amorphous SiO₂ with 4.1 OH per 100 Å² of surface, inhibitor layer of butanoic acid (bound by nPrCOOH + OH* → C4H7O2* + H2O), in-plane cell area 1.45 nm² / optB88-vdW//r²SCAN+rVV10 (remark: r2SCAN+rVV10 missed its lab check on layers' densities and losses; one patch of a glass that a learned potential made; the slab has a lower form) / saturation coverage (until sites run out or further molecules gain over 0.7 eV less than the first): 3.4 molecules per nm²
hydroxylated (1̄11) surface of monoclinic ZrO₂, with 4.5 bridging OH groups per nm², inhibitor layer of ethanol (bound by EtOH + OH* → C2H5O* + H2O), in-plane cell area 1.33 nm² / rev-vdW-DF2//r²SCAN+rVV10 (remark: r2SCAN+rVV10 missed its lab check on layers' densities and losses) / saturation coverage (until sites run out or further molecules gain over 0.8 eV less than the first): 4.5 molecules per nm²
amorphous Al₂O₃ with 7.2 OH per 100 Å² of surface, inhibitor layer of pentanenitrile (bound by BuCN + H* → C5H10N*), in-plane cell area 1.11 nm² / rev-vdW-DF2//r²SCAN+rVV10 (remark: r2SCAN+rVV10 missed its lab check on layers' densities and losses; one patch of a glass that a learned potential made; sensitive to the site; the slab has a lower form; this layer may not form) / saturation coverage (until sites run out or further molecules gain over 0.5 eV less than the first): 4.5 molecules per nm²
bare Mo(110) surface, inhibitor layer of C6H6 (bound by C6H6 → C6H5* + ½ H2), in-plane cell area 1.54 nm² / optB88-vdW//r²SCAN+rVV10 (remark: r2SCAN+rVV10 missed its lab check on layers' densities and losses) / saturation coverage (until sites run out or further molecules gain over 2.0 eV less than the first): 2.6 molecules per nm²
amorphous Si3N4 with 4.3 F and 4.3 NH per nm², inhibitor layer of aniline (bound by aniline → C6H6N* + H*, opening a bond of the surface), 1.16 nm² cell / optB88-vdW//r²SCAN+rVV10 (remark: r2SCAN+rVV10 missed its lab check on layers' densities and losses; one patch of a glass that a learned potential made; the slab has a lower form; this layer may not form) / saturation coverage (until sites run out or further molecules gain over 0.8 eV less than the first): 3.4 molecules per nm²
bare W(110), inhibitor layer of diethyl disulfide (bound by Et2S2 → 2 C2H5S*), 1.48 nm² cell / RPBE//r²SCAN+rVV10 (remark: r2SCAN+rVV10 missed its lab check on layers' densities and losses) / saturation coverage (until sites run out or further molecules gain over 2.1 eV less than the first): 2.0 molecules per nm²
Si(100)-(2×1):H with one H per dimer atom, inhibitor layer of butylphosphonic acid (bound by BuPO3H2 + H* → PC4H10O3* + H2), in-plane cell area 1.18 nm² / ωB97M-V//r²SCAN+rVV10 (remark: r2SCAN+rVV10 missed its lab check on layers' densities and losses; this layer may not form) / saturation coverage (until sites run out or further molecules gain over 0.5 eV less than the first): 5.1 molecules per nm²
model native oxide of Mo: a-MoO₃, 4.1 OH nm⁻², inhibitor layer of (dimethylamino)trimethylsilane (bound by SiMe3(NMe2) + H* → SiC3H9* + C2H7N), in-plane cell area 1.46 nm² / r²SCAN+rVV10 (remark: this method missed its lab check on layers' densities and losses; one patch of a glass that a learned potential made) / saturation coverage (until sites run out or further molecules gain over 0.6 eV less than the first): 2.7 molecules per nm²
bare Ru(0001) surface, inhibitor layer of phenylphosphonic acid (bound by PhPO3H2 → PC6H6O3* + ½ H2), in-plane cell area 1.57 nm² / optB88-vdW//r²SCAN+rVV10 (remark: r2SCAN+rVV10 missed its lab check on layers' densities and losses) / saturation coverage (until sites run out or further molecules gain over 2.0 eV less than the first): 1.9 molecules per nm²
bare Co(0001) surface, inhibitor layer of butanal (bound by butanal → C4H7O* + ½ H2), in-plane cell area 1.47 nm² / rev-vdW-DF2//r²SCAN+rVV10 (remark: r2SCAN+rVV10 missed its lab check on layers' densities and losses) / saturation coverage (until sites run out or further molecules gain over 0.6 eV less than the first): 5.4 molecules per nm²
bare Cu(111) surface, inhibitor layer of 1-hexyne (bound by BuCCH → C6H9* + ½ H2), in-plane cell area 1.48 nm² / RPBE//r²SCAN+rVV10 (remark: r2SCAN+rVV10 missed its lab check on layers' densities and losses) / saturation coverage (until sites run out or further molecules gain over 0.8 eV less than the first): 6.1 molecules per nm²
bare Pt(111) surface, inhibitor layer of butylphosphonic acid (bound by BuPO3H2 → PC4H10O3* + ½ H2), in-plane cell area 1.67 nm² / rev-vdW-DF2//r²SCAN+rVV10 (remark: r2SCAN+rVV10 missed its lab check on layers' densities and losses; the full layer is bonded otherwise than a lone molecule) / saturation coverage (until sites run out or further molecules gain over 0.6 eV less than the first): 4.8 molecules per nm²
amorphous HfO₂ with 6.7 OH per 100 Å² of surface, inhibitor layer of trimethoxy(phenyl)silane (bound by SiPh(OMe)3 + H* → SiC8H11O2* + CH4O), in-plane cell area 1.19 nm² / r²SCAN+rVV10 (remark: this method missed its lab check on layers' densities and losses; one patch of a glass that a learned potential made; sensitive to the site) / saturation coverage (until sites run out or further molecules gain over 1.1 eV less than the first): 2.5 molecules per nm²
bare TiN(100) surface, inhibitor layer of thiophene (bound by thiophene → C4H3S* + ½ H2), in-plane cell area 1.78 nm² / optB88-vdW//r²SCAN+rVV10 (remark: r2SCAN+rVV10 missed its lab check on layers' densities and losses; its electronic state is in doubt; this layer may not form) / saturation coverage (until sites run out or further molecules gain over 0.5 eV less than the first): 3.9 molecules per nm²
amorphous Ta₂O₅ with 4.7 OH per 100 Å² of surface, inhibitor layer of pyridine (bound by pyridine → pyridine*), in-plane cell area 1.27 nm² / r²SCAN+rVV10 (remark: this method missed its lab check on layers' densities and losses; one more molecule would fit; one patch of a glass that a learned potential made; the slab has a lower form) / saturation coverage (until sites run out or further molecules gain over 0.5 eV less than the first): 1.6 molecules per nm²
hydroxylated hexagonal La₂O₃(0001) (10.0 OH/nm²), inhibitor layer of butanethiol (bound by BuSH + OH* → C4H9S* + H2O), in-plane cell area 1.20 nm² / HSE06-D3(BJ)//r²SCAN+rVV10 (remark: r2SCAN+rVV10 missed its lab check on layers' densities and losses; the slab has a lower form) / saturation coverage (until sites run out or further molecules gain over 1.0 eV less than the first): 5.8 molecules per nm²
bare C54-phase TiSi₂(001), inhibitor layer of trimethoxy(propyl)silane (bound by Si(nPr)(OMe)3 → SiC5H13O2* + CH3O*), in-plane cell area 1.57 nm² / optB88-vdW//r²SCAN+rVV10 (remark: r2SCAN+rVV10 missed its lab check on layers' densities and losses; sensitive to the site; the slab has a lower form) / saturation coverage (until sites run out or further molecules gain over 0.5 eV less than the first): 1.3 molecules per nm²
amorphous TiO₂ with 4.1 OH per 100 Å² of surface, inhibitor layer of (dimethylamino)trimethylsilane (bound by SiMe3(NMe2) + H* → SiC3H9* + C2H7N), in-plane cell area 1.46 nm² / optB88-vdW//r²SCAN+rVV10 (remark: r2SCAN+rVV10 missed its lab check on layers' densities and losses; one patch of a glass that a learned potential made) / saturation coverage (until sites run out or further molecules gain over 0.7 eV less than the first): 3.4 molecules per nm²